Simulation summary

orthorhombic LuSBr in Pmmn was studied in rVV10, where its mean atomic volume equals 28.0 A^3/atom.